At the r²SCAN level, an O atom (bonded to 2 Ga and 1 Zn; 2.78 Å from the defect) at an O vacancy (charge 0; the missing O was bonded to 1 In, 1 Ga and 1 Zn; nearest metals Ga at 1.5 Å, In at 1.9 Å, Zn at 3.0 Å, Zn at 3.4 Å and Zn at 3.7 Å) in InGaZnO<sub>4</sub> (amorphous, low density, 5.24 g/cm³) (remark: not checked against measurements; a learned potential made the glass; with the core hole its sign may differ) shows an O 1s BE shift (initial state only) vs. mean O BE of the defect-free film of -0.02 eV and an initial-state oxygen 1s core-electron binding energy minus that of the same atom without the defect of 0.17 eV.